crystal  system  method  193 nm refractive index calculated with the HSE06 hybrid functional  birefringence Δn (λ = 193 nm, HSE06 bands)
tetragonal ZrOS  wavelength: 193  hybrid DFT (HSE06)  2.67  0.133